DFT results

When Ni2SiO4 in Fd-3m (+3% biaxial strain in the (111) plane, other dimensions held) is calculated with PBEsol, the calculated band gap is 0.67 eV.

When Al$_{3}$GaSb$_{4}$ in I$\bar{4}$2m is calculated with HSE06@PBE, the calculated band gap is 1.37 eV.